Calculated properties

With r2SCAN, we obtain for MgHfAl (#63) a density ρ of 6.34 g/cm^3, a ΔE vs. competing phases of 30 meV atom⁻¹, a cohesive energy of 4.17 eV/atom and a density of states at the Fermi level of 0.48 per eV per atom.

Calculations on Zr3(P2S6)2S2 (#12) with r2SCAN+rVV10 yield a density ρ of 2.79 g/cm^3, a ΔE vs. competing phases of 114 meV atom⁻¹ and a cohesive energy of 4.41 eV/atom.